Benchmark for SrHCl (P4/nmm)

Density
- calculated, DFT-PBE: 3.44 g/cm³
- calculated, optB86b-vdW: 3.58 g/cm³
- calculated, PBE+D3(BJ): 3.584 g/cm³
- calculated, DFT-HSE06: 3.49 g/cm³
- calculated, r2SCAN+rVV10: 3.57 g/cm³
- calculated, DFT-r2SCAN: 3.51 g/cm³
- calculated, r2SCAN+D3: 3.58 g/cm³
- calculated, DFT-PBEsol: 3.643 g/cm³
- measured: 3.48 g/cm³ (PbClF type, 298 K)
- measured: 3.52 g/cm³ (PbFCl type)